ZnThN2 [P4/nmm] by DFT-r2SCAN → V/N 15 Å^3/atom